First-principles data

magnesium lanthanum iron selenide MgLa₂FeSe₆ (R3̄, #148) / DFT-PBEsol / magnetic moment per atom 0.14 μB per atom
lanthanum tin oxide La₁₀Sn₄O₃ (I4/mmm, #139), Bi at the Sn position (9-fold site), site fraction 1/8 / BEEF-vdW (remark: doubtful: it includes the strain energy of another functional's geometry) / substitution energy E_sub -0.19 eV
Co-Ga-Al compound Co₅Ga₄Al (P4/mmm, #123), (1 0 1) facet, d_slab = 8.3 Å / PBEsol+DMFT / calculated band gap 0.00 eV
HfVGa, (100) film, about 9 Å thick (on the ordered crystal's own axes), with Si for the outermost Ga / DFT-PBEsol / avg. NN distance rNN 2.578 Å / distance between the outermost atomic planes 7.276 Å / distance from a substituted site to the nearest host atom in the film 2.503 Å
BaLaS₂F(1 0 0) surface (P4/nmm, #129), d_slab = 8.3 Å / HSEsol / calculated direct gap Eg,dir 2.326 eV
Hf3TiN4 (P4/mmm), neutral N vacancy (next to 2 Hf and 4 Ti), 32-atom cell, from the pure elements / hybrid DFT (HSE06) (remark: doubtful: it includes the strain energy of another functional's geometry) / formation enthalpy 2.64 eV
calcium yttrium selenide CaY₅Se₆ (C2/m, #12), (0 1 0) facet, d_slab = 12.1 Å / DFT-PBEsol / E_vac − EF 2.93 eV
FeAl5 (I4/mcm), neutral Al vacancy (2-fold site), 24-atom cell, Al-rich / hybrid DFT (HSE06) (remark: doubtful: it includes the strain energy of another functional's geometry) / formation enthalpy 0.12 eV
SnSi5 (P1), Ge substituting for Si (site 8 of 10), 1 in 30 / hybrid DFT (HSE06) / calculated largest spacing between adjacent energy levels near the Fermi level 0.715 eV / calculated HOMO-LUMO gap 0.715 eV
Ti2Ta (P6/mmm), (10-11) surface, 4.5 Å film / DFT-PBEsol (remark: doubtful: the cells may differ in a second way, such as a distortion that only some of them made, so their differences needn't come from the stated change) / N(E) within ~0.2 eV of EF 1.823 states/eV per atom
Ti-Ir-Sn compound Ti₂Ir₂Sn (P4/mbm, #127) / HSE12s / N(E) within ~0.4 eV of EF 0.241 states/eV per atom
Nb5V (C2/m), (100) surface, 4.8 Å film / DFT-PBEsol / surface formation energy 2.40 J/m2
magnesium cadmium telluride MgCd₇Te₈ (I4̄2m, #121), vanadium at the Cd position (site 3 of 3), site fraction 1/14 / DFT-PBEsol / net spin magnetisation per cell 2.926 μ_B / largest single-site spin moment (m_max) 2.486 μ_B
hafnium niobium germanide Hf₂NbGe (P4/mmm, #123), (1 1 0) facet, d_slab = 9.8 Å / DFT-PBEsol / E_vac − EF 4.39 eV
Al₄CO₄ (Cmc2₁, #36), Nb at the Al position (site 3 of 3), 4.17% Nb substitution / HISS / calculated HOMO-LUMO gap 2.698 eV / net spin magnetisation per cell 2 μ_B
MgHf4Zn (P4/mmm), (110) surface, 8.9 Å film / vdW-DF-cx / N(E) within ~0.2 eV of EF 1.057 states/eV per atom